amorphous Si3N4 with 4.3 NH2 and 4.3 NH per 100 Å² versus amorphous SiO2 with 4.1 OH per 100 Å², initial uptake of tetraisopropoxohafnium with no inhibitor, precursor partial pressure 10 Pa; transition-state theory on rev-vdW-DF2//r2SCAN+rVV10 (no better than guessing on published processes) (remark: this method missed its lab check on sticking probabilities; first steps on ideal surfaces, not a film's selectivity; one patch of a glass that a learned potential made; the slab has a lower form; this approach missed its lab check on selectivity); log10 of the relative uptake rate, Si3N4 vs. SiO2, at 150 °C: -0.1; log10 of the relative uptake rate, Si3N4 vs. SiO2, at 250 °C: -1.6; log10 of the relative uptake rate, Si3N4 vs. SiO2, at 350 °C: -2.8